Simulation summary

Crystal  Symmetry  System  Method  Remark  Result
ordered Hf0.8Zr0.2C  #87  (110) facet, 5.2-Å-thick slab  r2SCAN meta-GGA  -  electronic density of states near the Fermi level (within about 0.2 eV) 0.106 states/eV per atom
Ti4W  P21/m  -  optPBE-vdW  -  electronic density of states near the Fermi level (within about 0.2 eV) 1.419 states/eV per atom
Pt2Cu5  #15  (001) facet, 17.0-Å-thick slab  DFT (PBEsol)  -  electronic density of states near the Fermi level (within about 0.2 eV) 0.415 states/eV per atom
Rh3NiGa2  P4/mmm  (110) surface, 4.2 Å film  r2SCAN meta-GGA  doubtful  electronic density of states near the Fermi level (within about 0.2 eV) 0.622 states/eV per atom
Sc4PdNi3  #166  (10-10) facet, 6.5-Å-thick slab  r2SCAN meta-GGA  -  electronic density of states near the Fermi level (within about 0.2 eV) 0.730 states/eV per atom
Mg2AuSn  #123  -  r2SCAN+rVV10  doubtful  electronic density of states near the Fermi level (within about 0.2 eV) 0.297 states/eV per atom
TiZn3  -  (0001) thin film, approximately 8 Å thick  HISS  -  electronic density of states near the Fermi level (within about 0.2 eV) 0.318 states/eV per atom
TaPd2Zn  #123  -  r2SCAN+SOC  -  electronic density of states near the Fermi level (within about 0.2 eV) 0.462 states/eV per atom; ⟨vF⟩ 5.455 10⁵ m/s